tetragonal lanthanum carbide; r2SCAN meta-GGA; unit-cell parameter a 3.950 angstrom; lattice parameter c 6.572 angstrom [lab value: a = 3.94, c = 6.572 Å (body-centred tetragonal)]